DFT results

harmonic transition-state theory on RPBE//rev-vdW-DF2 predicts that the reaction N2H4* → 2 NH2* on Ir(111) precovered with 1.2 (MeCp) per nm² (1.61 nm² cell) (remark: any barrier to entering the layer is left out) has a log10 of the reactive sticking probability at 300 °C, assuming no blocking by the layer of -2.8. harmonic transition-state theory on optB88-vdW//rev-vdW-DF2 gives the reaction Rh(acac)(CO)2* → Rh(CO)2* + acac* on Rh(111) precovered with 10.2 O per nm² (1.57 nm² cell, acac: acetylacetonate) (remark: the same calculation in rev-vdW-DF2 missed its lab check on clean surfaces' barriers; a lower path may have been missed; any barrier to entering the layer is left out; may be too fast, as any rise to the separated fragments isn't counted) a log10 of the reactive sticking probability at 300 °C, assuming no blocking by the layer of -0.6. harmonic transition-state theory on optB88-vdW//rev-vdW-DF2 predicts that AlHI2(a) → AlHI(a) + I(a) on the Mo(110) facet (remark: the same calculation in rev-vdW-DF2 missed its lab check on barriers) has a log₁₀ of the surface reaction probability per collision from the gas phase at 300 °C of 0.0. harmonic transition-state theory on optB88-vdW//rev-vdW-DF2 gives the reaction CH3CHCH2* → CH2CHCH2* + H* on Co/Si-terminated CoSi(100) precovered with 15.4 Si per nm² (1.17 nm² cell) (remark: the same calculation in rev-vdW-DF2 missed its lab check on clean surfaces' barriers; the barrier may be too high, as the path starts above the reactants' lowest state; the surface itself rearranges; the layer rearranges into a higher form than its reference, and a lower one may exist) a log₁₀ of the surface reaction probability per collision from the gas phase at 300 °C of -3.7. harmonic transition-state theory on optB88-vdW//rev-vdW-DF2 gives Al(CH3)2Cl_ad → Al(CH3)Cl_ad + CH3_ad on CuAl2(001) (θ phase, Al-terminated, 2.2 preadsorbed acac/nm²) (1.83 nm² cell, acac: acetylacetonate) (remark: the same calculation in rev-vdW-DF2 missed its lab check on clean surfaces' barriers; the layer has a lower arrangement that the search missed; the surface itself rearranges; any barrier to entering the layer is left out; may be too fast, as any rise to the separated fragments isn't counted) a log10 of the reactive sticking probability at 300 °C, assuming no blocking by the layer of -0.1. harmonic transition-state theory on r2SCAN+rVV10//rev-vdW-DF2 predicts that the reaction Ru(PhEt)(chd)* → Ru(chd)* + PhEt* on Ru(0001) precovered with 10.1 H per nm² (1.59 nm² cell, PhEt: ethylbenzene, chd: 1,3-cyclohexadiene) (remark: the same calculation in rev-vdW-DF2 missed its lab check on clean surfaces' barriers; the search may have missed a lower arrangement of the layer; the path may rise further; any barrier to entering the layer is left out; only an estimate, as no saddle converged; may be too fast, as any rise to the separated fragments isn't counted) has a log10 of the reactive sticking probability at 300 °C, assuming no blocking by the layer of -0.4. harmonic transition-state theory on r2SCAN+rVV10//rev-vdW-DF2 gives the reaction Al(CH3CH(CH2)CH3)3* → Al(CH3CH(CH2)CH3)2* + CH3CH(CH2)CH3* on Al/Ni-terminated NiAl(110) precovered with 1.8 (Cp) per nm² (1.64 nm² cell) (remark: the same calculation in rev-vdW-DF2 missed its lab check on clean surfaces' barriers; the saddle has no imaginary mode on a rigid slab; getting through the layer probably has a higher barrier; may be too fast, as any rise to the separated fragments isn't counted) a log10 of the reactive sticking probability at 300 °C, assuming no blocking by the layer of -2.6. harmonic transition-state theory on optB88-vdW//rev-vdW-DF2 gives the dissociation of adsorbed AlH(CH3)F into adsorbed AlH(CH3) and F on the Al/Ir-terminated IrAl(110) surface (remark: the same calculation in rev-vdW-DF2 missed its lab check on barriers; the saddle has no imaginary mode on a rigid slab) a log₁₀ of the surface reaction probability per collision from the gas phase at 300 °C of 0.0. harmonic transition-state theory on optB88-vdW//rev-vdW-DF2 gives the reaction Al(CH3)2Cl* → Al(CH3)2* + Cl* on Al-terminated γ-TiAl(110) precovered with 8.8 Cl per nm² (in-plane cell area 1.37 nm²) (remark: the same calculation in rev-vdW-DF2 missed its lab check on clean surfaces' barriers; the barrier may be far too high, as the path may not begin at the reactant's lowest pose; the surface itself rearranges; counts from the reactant's rearranged layer; the search may have missed a lower arrangement of the layer; may include a further rebuilding of the surface; the layer is metastable; getting through the layer probably has a higher barrier; may be too fast, as any rise to the separated fragments isn't counted) a log10 of the reactive sticking probability at 300 °C, assuming no blocking by the layer of -15.4. harmonic transition-state theory on rev-vdW-DF2 predicts that the reaction N2* → 2 N* on Si-terminated tetragonal MoSi2(112) precovered with 16.9 Si per nm² (in-plane cell area 1.24 nm²) (remark: this method missed its lab check on clean surfaces' barriers; the layer has a lower arrangement that the search missed; the surface itself rearranges; counts from the reactant's rearranged layer) has a log₁₀ of the surface reaction probability per collision from the gas phase at 300 °C of -7.8. harmonic transition-state theory on r2SCAN+rVV10//rev-vdW-DF2 gives Al(C2H5)3* → Al(C2H5)2* + C2H5* on the Al/Sc-terminated Al3Sc(111) surface with 16.4 preadsorbed Al atoms/nm² (in-plane cell area 1.16 nm²) (remark: the same calculation in rev-vdW-DF2 missed its lab check on clean surfaces' barriers; may be too fast, as any rise to the separated fragments isn't counted) a log₁₀ of the surface reaction probability per collision from the gas phase at 300 °C of 0.0.